First-principles data

am-Si₂N₂O was studied in HSE06 on r2SCAN+rVV10 cells (remark: a learned potential made the glass), where its calculated gap with tail states equals 4.68 eV.
Within ωB97M-V/C-PCM//B3LYP-D4, Sn–O bond cleavage in Sn(CH₃)₂(OH)-OSn(OH)₂CH₃ (tin-oxo photoresist cluster model) by HF in aqueous solution (3 additional explicit water molecules, 1 M etchant, pathway in which the metal first binds the incoming group) (remark: this method missed its lab check; the change with temperature is unreliable; the metal has fewer neighbors than in many solids, so may react far more easily than its film; the metal may hold too few waters; ωB97M-V's barriers on metals are below measured ones; forms with a further bridge, which can be much lower, were left out) is found to have a log10 of the Eyring rate per bond in s⁻¹ (80 °C, 1 mol/L of etchant) of 7.7.